DFT results

formula; symmetry; case; theory; remark; E_form [eV]
MgAu₈Al₂; P1̄, #2; neutral V_Al center, 33-atom cell, chemical potentials of the pure elements; HSE06; doubtful: it includes the strain energy of another functional's geometry; 1.7